Calculated properties

Compound	System	Theory	Remark	Gibbs energy barrier at 25 °C (largest rise from the reactants or any minimum reached first) [kJ/mol]	Log10 of the Eyring rate per bond in s⁻¹ (25 °C, 1 mol/L of etchant)
aqueous Si–H oxidation of SiH2(OH)-H with H2O2 as the oxidant	3 further explicit waters, etchant at 1 mol/L, multistep oxidation	DLPNO-CCSD(T)/CBS//B3LYP-D4 plus ωB97M-V/SMD solvation	this method missed its lab check	119.8	-8.2